Q: What does r2SCAN meta-GGA give for a N interstitial defect in monoclinic zirconium dioxide (charge +1, atom: Zr with 7 O at 2.07 to 2.33 Å and 1 N at 2.47 Å, 2.5 Å from the defect)?
A: The net Bader charge on Zr in the ground state is 2.67 e and the defect-induced change in the Bader charge on zirconium is 0.01 e.